Calculated properties

## monoclinic PdNi₃ZrHf₂As₄ (Cm, No. 8)
DFT-HSE06 results
crystallographic density Dx: 8.734 g cm⁻³
mean nearest-neighbour distance: 2.469 Å
a: 8.225 Å
b: 8.271 Å
c-axis length: 7.009 Å
β angle of the conventional unit cell: 124.8 deg

## orthorhombic Au₃Sr₂ (Cmcm, No. 63)
DFT-r2SCAN results
crystallographic density Dx: 9.291 g cm⁻³
mean nearest-neighbour distance: 2.975 Å
a: 4.093 Å
b: 28.93 Å
c-axis length: 4.626 Å
average distance d_avg from Sr to the 7 nearest atoms: 3.288 Å

## SrBi2HfS5O (P1)
DFT-r2SCAN results
crystallographic density Dx: 5.599 g cm⁻³
mean nearest-neighbour distance: 2.405 Å
a: 6.573 Å
b: 7.054 Å
c-axis length: 7.295 Å
avg. NN distance (O): 1.958 Å

## Sr3SeTeS (C2/m)
DFT-HSE06 results
crystallographic density Dx: 4.348 g cm⁻³
mean nearest-neighbour distance: 3.124 Å
a: 23.25 Å
b: 4.480 Å
c-axis length: 7.809 Å
β angle of the conventional unit cell: 109.6 deg

## ScTiCo8Au2 (P-4m2)
DFT-r2SCAN results
remark: doubtful
crystallographic density Dx: 10.19 g cm⁻³
mean nearest-neighbour distance: 2.492 Å
average distance d_avg from Ti to the 16 nearest atoms: 2.823 Å
average distance d_avg from Sc to the 16 nearest atoms: 2.865 Å

## monoclinic Tl₂LaAcTe₄ (P2/m, No. 10)
DFT-HSE06 results
crystallographic density Dx: 6.756 g cm⁻³
mean nearest-neighbour distance: 3.331 Å
a: 8.199 Å
b: 4.733 Å
c-axis length: 8.585 Å
β angle of the conventional unit cell: 108.5 deg

## tetragonal V₂DyGdO₈ (I4̄m2, No. 119)
DFT-PBEsol results
crystallographic density Dx: 5.693 g cm⁻³
mean nearest-neighbour distance: 1.808 Å
a: 7.147 Å
c-axis length: 6.278 Å
average distance d_avg from Gd to the 8 nearest atoms: 2.379 Å
average distance d_avg from Dy to the 8 nearest atoms: 2.366 Å

## orthorhombic Ge₃SeS₂ (Ima2, No. 46)
r²SCAN+rVV10 results
crystallographic density Dx: 4.516 g cm⁻³
mean nearest-neighbour distance: 2.427 Å
a: 7.293 Å
b: 8.909 Å
c-axis length: 8.171 Å
average distance d_avg from S to the 3 nearest atoms: 2.468 Å